First-principles data

When orthorhombic Sc$_{2}$NbO$_{5}$ (Cmc2$_{1}$, No. 36) is calculated with DFT (PBE), the mean atomic volume is 13.4 Å³ per atom.